With GGA-PBEsol, we obtain for LuOSn (space group P4/nmm) a lattice constant a of 3.863 Å, a lattice constant c of 7.525 Å, a density of 9.160 g/cm³ and a mean distance to the nearest neighbour of 2.465 Å.